HISS predicts that the (101) surface of CaWO4 [I41/a] (4.7 Å film) has an electron affinity of 1.6 eV.

HSE06+D3 predicts that an isolated sheet of YI₃ [No. 148] (1 ML) has an electron affinity of 3.2 eV.